Simulation summary

RPBE on r2SCAN geometries run on Be interstitial in a-Ru80P20, relaxed from the largest voids, mean over sites (remark: not checked against measurements; a learned potential made the glass) finished: formation energy in the Be-rich limit (bulk Be reference) = -0.65 eV, solution energy at the transition state of the lowest-barrier hop (bulk Be reference) = 0.42 eV
RPBE on r2SCAN geometries run on Pd2Si (No. 189), rhenium atom occupying a palladium lattice site, the lowest of the inequivalent sites, rich limits set by the pure elements or spontaneous vacancies, ignoring other compounds (remark: not checked against measurements) finished: defect formation energy of dissolved Re, Pd-rich chemical potentials, bulk Re reference = 2.15 eV, defect formation energy of dissolved Re, Si-rich chemical potentials, bulk Re reference = 1.16 eV
optB86b-vdW on r2SCAN geometries run on Ni2Si (Pnma), Mg on Si's site, rich limits set by the pure elements or spontaneous vacancies, ignoring other compounds (remark: not checked against measurements) finished: defect formation energy of dissolved Mg, Ni-rich chemical potentials, bulk Mg reference = -0.61 eV, defect formation energy of dissolved Mg, Si-rich chemical potentials, bulk Mg reference = 1.00 eV
r2SCAN meta-GGA run on CoSi (No. 198), iodine interstitial defect, most stable site, I takes a site of Si and pushes that atom out, I next to 6 Co and 7 Si, one Si atom moved from its own site to a site of Co, host Co displaced off the lattice sites, I taken from I2 gas (remark: not checked against measurements; the small cell strains the interstitial, raising its energy) finished: heat of solution without zero-point correction = 12.28 eV, dissolution energy including zero-point vibrational energy = 12.31 eV
PBEsol on r2SCAN geometries run on Ta (No. 229), beryllium interstitial defect (remark: not checked against measurements) finished: Be defect formation energy (reference: elemental bulk Be) = 2.70 eV
r2SCAN meta-GGA run on V2AlC (No. 194), germanium atom occupying an aluminum lattice site (remark: not checked against measurements) finished: Ge impurity formation energy, referenced to bulk Ge and bulk Al = 0.21 eV
PBE0-D3(BJ) on r2SCAN+rVV10 geometries run on amorphous Hf2Si2O5N2, one He atom, at one cell's lowest site, centred 2.75 Å from the nearest atom of the undisturbed glass, closest contact He to O 2.76 Å (remark: not checked against measurements; a learned potential made the glass) finished: E_sol (vs. free gas, < 0 if bound) = -0.03 eV
HSE06 on r2SCAN geometries run on a-SiOC with 9% C and no H, with a single Ir interstitial, charge +3, Fermi level at mid-gap, mean over cells' lowest sites (remark: not checked against measurements; the glass is a bond-switching model) finished: E_sol (ref. free Ir atom) = 1.64 eV